Computed values

According to r²SCAN+rVV10, Tl₂PbO₂ (space group Pna2₁) has a bulk modulus of 24 GPa. At the r²SCAN+rVV10 level, Li₅Yb₂SnBi₂ (space group I4mm) shows a calculated band gap of 0.00 eV.